Calculations on an Ag–N defect pair (Ag_Zn–N_O) in zincite (zinc(II) oxide) (C1-symmetric defect with net charge 0) with PBEsol at r2SCAN's lattice yield an average N–Zn bond length (3 bonds of the defect N, 72-site supercell, single k-point) of 1.939 Å.